formula	symmetry	theory	mean distance from O to its 4 nearest neighbours [Å]
Lu2SO2	Ima2	r2SCAN meta-GGA	2.253